Calculated properties

* a-InGaO (In:Ga = 1:5), O atom (neighbours Ga at 1.90 Å (which has 5 O), Ga at 1.91 Å (4 O), Ga at 1.92 Å (3 O); 2.62 Å from the defect) at an O vacancy holding one H (charge +1; as H on metal; the missing O was bonded to 1 In and 2 Ga; nearest metals Ga at 1.8 Å, In at 2.3 Å, Ga at 3.0 Å, Ga at 3.6 Å and Ga at 3.7 Å): HSE06 ΔSCF on r2SCAN geometries (remark: not checked against measurements; a learned potential made the glass; includes a lasting rearrangement of the glass; without the cell's charged background, about 0.2 eV higher per unit of positive charge) O 1s core-level shift (CLS) from the mean O binding energy in the pristine film 0.22 eV